DFT results

rhombohedral Mn2Co4GeSb (space group R-3m), (0001)-plane biaxial strain: -3% by LDA -> out-of-plane strain normal to (0001) 2.795 %
trigonal InGa2ScN4 (space group P3m1), uniaxial strain ∥ [0001]: +1%, transverse dimensions constant by GGA-PBEsol -> min. optical phonon freq. at Γ (imag. as negative) 76.43 1/cm
hcp Mg by RPBE+D3 -> electronic density of states near the Fermi level (within about 0.2 eV) 0.435 states/eV per atom
rhombohedral SnSiGe2 (space group R3m), +3% equibiaxial strain in (0001), other strain components zero by GGA-PBE -> electronic density of states near the Fermi level (within about 0.2 eV) 0.070 states/eV per atom, E_strain 18.18 meV/atom, average in-plane stress (tensile positive) 3.628 GPa
cubic Rb2NiF6 (space group Fm-3m) by r²SCAN -> calculated lowest direct band-gap energy E_dir 2.439 eV
PtPb2 (space group I4/mcm) by PET-OMat-S (machine-learned potential) -> incompressibility 64 GPa
orthorhombic ZnGa2Se4 (space group Ama2) by GGA-PBEsol -> volumetric mass density 5.216 g/cc, average nearest-neighbor distance ⟨dNN⟩ 2.414 angstrom, unit cell dimension a 7.796 angstrom, cell length b 7.784 angstrom, c-axis length 10.93 angstrom [expt.: ZnGa2Se4 (phase not stated): density = 5.21 g/cm³ (defect chalcopyrite structure uncertain)]
tetragonal HfSiTe (space group P4/nmm) by revPBE -> electronic density of states near the Fermi level (within about 0.2 eV) 0.156 states/eV per atom
monoclinic W3Mo5N8 (space group C2/m), -1% uniaxial deformation along [001] by GGA-PBEsol -> electronic density of states near the Fermi level (within about 0.4 eV) 0.446 states/eV per atom, E_strain 1.512 meV/atom, uniaxial stress (+ tensile, − compressive) -5.181 GPa
GeSnS2Se2, sheet, -2.4% biaxial strain in its plane by PBE+D3(BJ) -> electron affinity 5.37 eV
orthorhombic HfGeSi2O8 (space group Imm2) by r²SCAN -> calculated lowest direct band-gap energy E_dir 3.419 eV
AlB2-type HfB2 (space group P6/mmm), +1.5% uniaxial strain along [0001] by r²SCAN -> min. optical phonon freq. at Γ (imag. as negative) 435.5 1/cm